Computed values

Q: What does PET-MAD-S 1.6 (machine-learned potential) give for MoIr [P4/mmm]?
A: The softest optical mode frequency at q = 0 (negative if unstable) is 125.9 cm⁻¹.

Task: estimate the HSE06 result for tetragonal MgIn2Se4 [I-42m, no. 121].
Answer: calculated direct gap E_g,dir 1.982 eV